Calculated properties

- second transition state in the aqueous cleavage of the Si-O bond of Si(OH)2F-OSiH3 (a cluster model of SiO2) by two HF, 3 further explicit waters, etchant at 1 mol/L, its parts already together, associative path; at this point: 2 H transfers: B3LYP-D4/C-PCM Si(central)–O(leaving) bond length 1.659 angstrom, imaginary frequency magnitude 338 cm⁻¹
- gaseous Ti(tBu)(OMe)3: PBE0-D3(BJ) interatomic distance between the central titanium atom and the carbon atom of the ligand 2.094 angstrom, interatomic distance between the central titanium atom and the oxygen atom of the ligand 1.785 angstrom, intrinsic atomic orbital charge on the central Ti 1.42 e, net Bader charge on the Ti center 2.17 e
- NiAl(110) with 1.1 Cl per nm² on its terrace, etch step *Al + *Cl → AlCl(g) (the Al is an adatom, and takes Cl from the terrace), 0.92 nm² cell: RPBE//r²SCAN+rVV10 (remark: not checked against measurements; a higher saddle may lie on the way) barrier height -0.02 eV, reverse activation barrier relative to the adsorbed products 1.50 eV, max_(i<j) (Ej − Ei) along the reaction path, including desorption 1.97 eV
- gas-phase reaction FeCp(SiH3)(CO)2 → FeCp(CO)2 + SiH3: a collision-limit estimate on r²SCAN-D4//PBE0-D3(BJ) (remark: not checked against measurements) log10 of the upper limit to the high-pressure-limit rate constant (s⁻¹) at 200 °C -7.8, log10 of the upper limit to the high-pressure-limit rate constant (s⁻¹) at 300 °C -3.1, log10 of the upper limit to the high-pressure-limit rate constant (s⁻¹) at 400 °C 0.2